{"compound": "alpha-Al2O3", "system": "C_Al–Va_Al pair, charge -3, C3 symmetry, local vibrational mode: the 2nd highest of 2", "method": "RPBE at r2SCAN's lattice", "remark": "its lab check passed, but had no case like this", "harmonic frequency [cm-1]": 944}
{"compound": "β-Si3N4(0001) with 6.0 NH2/nm² and 6.0 NH/nm²", "system": "band of the antisymmetric N-H stretch of hydrogen-bonded NH2 bonded to Si (one mode per cell) at the reacting site after the step N-H* + Hf(MeCp)2Me(OMe) → N-Hf(MeCp)2(OMe)* + CH4, computational cell 1.5 nm² in area", "method": "rev-vdW-DF2", "remark": "such values missed their lab check in r2SCAN+rVV10; the product may have lower forms", "harmonic vibrational frequency [cm-1]": 3492}
{"compound": "diamond cubic Si", "space_group": "Fd-3m", "system": "Bi on Si's site next to interstitial N, charge +1, Cs symmetry, local vibrational mode: the 3rd highest of 3, mostly of atoms other than the defect's N", "method": "HSE06 at r2SCAN's lattice", "harmonic vibrational frequency (64-site supercell, single k-point) [cm-1]": 554}
{"compound": "monoclinic HfO2", "system": "Sc_Hf–H_i pair, charge 0, C1 symmetry, local vibrational mode: the highest of 3, mainly a stretch of O-H", "method": "RPBE at r2SCAN's lattice", "remark": "rough, as the stretch pulls hard on its neighbours", "harmonic frequency [cm-1]": 3280}
{"compound": "α-cristobalite SiO2(101) with a single-silanol density of 4.9 nm⁻²", "system": "band of the bend of CH bonded to two C (mixed with the skeletal bend at C bonded to two C and Si; the 6th highest in wavenumber of 7 such; one mode per cell) at the reacting site after the step O-H* + SiPh(OMe)3 → O-SiPh(OMe)2* + MeOH, computational cell 1.6 nm² in area", "method": "rev-vdW-DF2", "remark": "such values missed their lab check in r2SCAN+rVV10; the product may have lower forms", "harmonic vibrational frequency [cm-1]": 731}
{"compound": "4H-SiC", "system": "C_i–O_i pair, 4H polytype, charge +1, Cs symmetry, local vibrational mode: the 2nd highest of 4, shared by the defect's C and O", "method": "HSE06 at r2SCAN's lattice", "harmonic frequency [cm-1]": 1122}
{"compound": "gaseous YCl2⁺", "system": "singlet, cation of: yttrium dichloride", "method": "ωB97X-D3(BJ)", "harmonic normal-mode frequency no. 1 of 3 counted from the lowest [cm-1]": 86, "harmonic normal-mode frequency no. 2 of 3 counted from the lowest [cm-1]": 434, "harmonic normal-mode frequency no. 3 of 3 counted from the lowest [cm-1]": 451}
{"compound": "clean Si0.25Ge0.75(001)-2×1", "system": "band of the symmetric Si-H stretch of SiH3 bonded to Si (one mode per cell) at the reacting site after the step SiH4(g) → SiH3* + H* (at the two atoms of one dimer (bare Si and bare Si)), computational cell 2.5 nm² in area", "method": "GGA-PBEsol", "remark": "the product may have lower forms", "harmonic vibrational frequency [cm-1]": 2126}
{"compound": "H-terminated Si0.5Ge0.5(100)-(2×1) (one H per dimer atom)", "system": "band of the Mo-Cl stretch of Cl bonded to Mo (mixed with the skeletal bend at Mo bonded to Cl, two O and Si; one mode per cell) at the reacting site after the step Si-H* + MoO2Cl2 → Si-MoO2Cl* + HCl, computational cell 1.2 nm² in area", "method": "r2SCAN+rVV10", "remark": "one random arrangement of the alloy; the product may have lower forms", "harmonic vibrational frequency [cm-1]": 429, "harmonic frequency of the deuterated isotopologue (D replacing H) [cm-1]": 429}
{"compound": "hexagonal GaN", "system": "Al_Ga–H_i pair, charge +1, Cs symmetry, local vibrational mode: the 3rd highest of 6, in a phonon gap", "method": "RPBE at r2SCAN's lattice", "remark": "its lab check passed, but had no case like this", "harmonic frequency [cm-1]": 501}
{"compound": "gaseous SnClI", "system": "name: chloroiodotin", "method": "ωB97X-D3(BJ)", "harmonic normal-mode frequency no. 1 of 3 counted from the lowest [cm-1]": 99, "harmonic normal-mode frequency no. 2 of 3 counted from the lowest [cm-1]": 219, "harmonic normal-mode frequency no. 3 of 3 counted from the lowest [cm-1]": 362}
{"compound": "bare molybdenum (110) substrate", "system": "band of the in-plane vibration of H bonded to three Mo (mixed with the up-and-down vibration of H bonded to three Mo; the higher in wavenumber of 2 such; one mode per cell) at the reacting site before the step Br* + H* → HBr (earlier: HBr dissociates at a bond to H), computational cell 1.1 nm² in area", "method": "GGA-PBEsol", "remark": "such values missed their lab check in r2SCAN+rVV10", "harmonic vibrational frequency [cm-1]": 862}
{"compound": "gaseous Al(SH)", "system": "name: (sulfanyl)aluminium", "method": "ωB97X-D3(BJ)", "harmonic normal-mode frequency no. 1 of 3 counted from the lowest [cm-1]": 441, "harmonic normal-mode frequency no. 2 of 3 counted from the lowest [cm-1]": 511, "harmonic normal-mode frequency no. 3 of 3 counted from the lowest [cm-1]": 2719}
{"compound": "gaseous AsOBr2⁻", "system": "singlet, anion of: dibromooxoarsenic", "method": "ωB97X-D3(BJ)", "harmonic normal-mode frequency no. 1 of 6 counted from the lowest [cm-1]": 78, "harmonic normal-mode frequency no. 2 of 6 counted from the lowest [cm-1]": 162, "harmonic normal-mode frequency no. 3 of 6 counted from the lowest [cm-1]": 191, "harmonic normal-mode frequency no. 4 of 6 counted from the lowest [cm-1]": 247, "harmonic normal-mode frequency no. 5 of 6 counted from the lowest [cm-1]": 267, "harmonic normal-mode frequency no. 6 of 6 counted from the lowest [cm-1]": 998}
{"compound": "gaseous HfCl2", "system": "name: hafnium dichloride", "method": "ωB97X-D3(BJ)", "harmonic normal-mode frequency no. 1 of 3 counted from the lowest [cm-1]": 24, "harmonic normal-mode frequency no. 2 of 3 counted from the lowest [cm-1]": 369, "harmonic normal-mode frequency no. 3 of 3 counted from the lowest [cm-1]": 389}
{"compound": "AlN(10-10) fully covered with Al–NH2 and N–H groups (one adsorbate per top-layer Al or N)", "system": "gain peak (mostly the C-H stretch of CH2 bonded to C and N; the lower in wavenumber of 2 such) in the infrared difference spectrum (after less before, reacting groups only, field normal to the surface, 20 cm-1 line width) of the step N-H* + Hf(NEtMe)4 → N-Hf(NEtMe)3* + HNEtMe, computational cell 0.9 nm² in area", "method": "r2SCAN+rVV10", "remark": "noisy force constants; the product may have lower forms", "harmonic vibrational frequency [cm-1]": 2907}
{"compound": "zinc-blende ZnS", "system": "Na_Zn–H_i pair, charge 0, C3v symmetry, local vibrational mode: the 6th highest of 8, mostly of atoms other than the defect's H and Na, 2-fold degenerate, in a phonon gap", "method": "r²SCAN", "remark": "its lab check passed, but had no case like this", "harmonic frequency [cm-1]": 255, "harmonic frequency with the defect's H replaced by D [cm-1]": 246}
{"compound": "bixbyite In2O3", "space_group": "Ia-3, #206", "system": "Ga_In–N_O pair, charge -1, C1 symmetry, local vibrational mode: the only one", "method": "r²SCAN", "remark": "its lab check passed, but had no case like this", "harmonic frequency [cm-1]": 695, "harmonic LVM frequency (defect nitrogen as ¹⁵N instead of ¹⁴N) [cm-1]": 677}
{"compound": "rutile SnO2", "space_group": "P42/mnm", "system": "C on O's site, charge +2, C1 symmetry, local vibrational mode: the 3rd highest of 3, mainly a stretch of Sn-C", "method": "HSE06 at r2SCAN's lattice", "remark": "its lab check passed, but had no case like this; may lie within the host's longitudinal optical band", "harmonic frequency [cm-1]": 800}
{"compound": "H-covered Ge(111)", "system": "band of the symmetric As-H stretch of AsH2 bonded to Ge (one mode per cell) at the reacting site after the step AsH3(g) + H* → AsH2* + H2(g) (at a surface Ge atom), 1.2 nm² cell", "method": "rev-vdW-DF2", "remark": "the product may have lower forms", "harmonic vibrational frequency [cm-1]": 2060}